When antipolar orthorhombic (Pbca) ZrO2 with Zn on 6.25% of the cation sites and W on 6.25% of the cation sites (stress-free, one quasi-random Zr28Zn2W2O64 cell) is calculated with r2SCAN+rVV10, the average Bader charge of Zn is 1.42 e, the average Bader charge of Zr is 2.69 e, the average Bader charge of W is 3.14 e and the average Bader charge of O is -1.32 e.
When rock salt ZnO with Na on 4.17% of the cation sites and compensating vacancies on 2.08% of the O sites (stress-free, one quasi-random Zn46Na2O47 cell) is calculated with r2SCAN+rVV10, the average Bader charge of Zn is 1.32 e, the average Bader charge of Na is 0.85 e and the average Bader charge of O is -1.33 e.
We ran r2SCAN+rVV10 on B3-type ZnO with Ca at 41.7% cation-site occupancy (relaxed lattice parameters and positions (zero stress), one Zn₂₈Ca₂₀O₄₈ SQS, no configurational averaging) and found that its average Bader charge of Zn is 1.25 e, its average Bader charge of Ca is 1.52 e and its average Bader charge of O is -1.36 e.
When planar-constrained hexagonal h-ZnO with 4.17% of the cations replaced by Na and 4.17% by Al (relaxed lattice parameters and positions (zero stress), one Zn₄₄Na₂Al₂O₄₈ SQS, no configurational averaging) is calculated with r2SCAN+rVV10, the average Bader charge of Zn is 1.31 e, the average Bader charge of Na is 0.85 e, the average Bader charge of Al is 2.58 e and the average Bader charge of O is -1.34 e.
We ran r2SCAN+rVV10 on Na/Y co-doped rocksalt ZnO with 25% Na and 25% Y on the cation sites (relaxed lattice parameters and positions (zero stress), one Zn₂₄Na₁₂Y₁₂O₄₈ SQS, no configurational averaging) and found that its average Bader charge of Zn is 1.28 e, its average Bader charge of Y is 2.17 e, its average Bader charge of Na is 0.85 e and its average Bader charge of O is -1.40 e.
We ran r2SCAN+rVV10 on Li/Al co-substituted wurtzite ZnO with cation-site fractions of 8.33% Li and 8.33% Al (relaxed lattice parameters and positions (zero stress), one Zn₄₀Li₄Al₄O₄₈ SQS, no configurational averaging) and found that its average Bader charge of Zn is 1.28 e.
When Mg-substituted wurtzite ZnS (16.7% cation-site substitution) (relaxed lattice parameters and positions (zero stress), one Zn₄₀Mg₈S₄₈ SQS, no configurational averaging) is calculated with r2SCAN+rVV10, the average Bader charge of Zn is 0.97 e, the average Bader charge of Mg is 1.67 e and the average Bader charge of S is -1.09 e.
When Na/In co-doped rocksalt ZnO with 16.7% Na and 16.7% In on the cation sites (relaxed lattice parameters and positions (zero stress), one Zn₃₂Na₈In₈O₄₈ SQS, no configurational averaging) is calculated with r2SCAN+rVV10, the average Bader charge of Zn is 1.32 e, the average Bader charge of In is 1.90 e, the average Bader charge of Na is 0.85 e and the average Bader charge of O is -1.34 e.